Computed values

Formula; Space group; Case; Method; ¹⁴N isotropic hyperfine coupling constant [MHz]; ¹⁴N anisotropic hyperfine constant b (A∥ = a + 2b) [MHz]; ¹⁴N NQCC [MHz]; Quadrupole asymmetry parameter; ∫(ρ↑ − ρ↓) dV over the atom's Voronoi cell [electrons]; s contribution to the site's PAW-sphere spin magnetisation [electrons]
wurtzite AlN; P63mc; Si on Al's site next to Zr on Al's site, charge +1, spin 1/2, about C1 symmetry, nucleus: N with 3 Al at 1.86 to 1.88 Å and 1 Zr at 2.20 Å, 2.2 Å from the atom with the most spin; HSE; -2.40; 1.56; 0.46; 0.56; 0.049; -0.001